First-principles data

Task: estimate the PBE result for AlB₃Sb₂As₂ [Cmm2, orthorhombic] (remark: doubtful: it includes the strain energy of another functional's geometry).
Answer: formation energy referenced to the P4̄3m phases of AlB₃Sb₄ and AlB₃As₄ 45.05 meV per atom